Calculated properties

DFT-r2SCAN gives the Ru_Cu–Cl_Cu defect pair in Cu [Fm-3m] (supercell of 108 sites, pair distance 3.86 Å, ideal sites 3.57 Å apart, 4 shared host neighbours) a shortest Cl-Cu distance of 2.46 Å and a displacement of Cl off the lattice site of 0.25 Å.